N_O with added H near the a-Al2O3/a-InGaZn4O7 interface, 0.3 Å into the a-Al2O3 from interface 1 | HSE06 (remark: one site in one model; not checked against measurements) | H binding energy relative to interstitial H 6.9 Å into a-InGaZn4O7, positive if bound, EF at the CBM of a-InGaZn4O7 0.36 eV